According to DFT (r2SCAN), ordered Mg₀.₅Zn₀.₅ (P-6m2, no. 187) has a near-Fermi-level density of states (DOS, window half-width ≈ 0.2 eV) of 0.281 states/eV per atom and an avg. Fermi velocity v_F of 11.26 10⁵ m/s.